{"compound": "monoclinic ZrO2", "space_group": "P21/c", "system": "Os on Zr's site, charge -1, spin 1/2, about C1 symmetry, nucleus: Os with 6 O at 2.01 to 2.21 Å, part of the defect and with the most spin", "method": "DD-PBE0 on HSE06 geometries", "remark": "transition-metal guests' couplings missed their lab check; the orbital term is left out, and may be large; the isotropic part lacks core polarization", "dipolar hyperfine coupling constant T of ¹⁸⁹Os (A_∥ = A_iso + 2T) [MHz]": -70.4}
{"compound": "cubic diamond (C)", "system": "Os_C, charge -1, spin 1/2, about C3v symmetry, nucleus: Os with 12 C at 1.82 to 2.59 Å, part of the defect and with the most spin", "method": "DD-PBE0 on HSE06 geometries", "remark": "transition-metal guests' couplings missed their lab check; the orbital term is left out, and may be large; the isotropic part lacks core polarization", "dipolar hyperfine coupling constant T of ¹⁸⁹Os (A_∥ = A_iso + 2T) [MHz]": 161}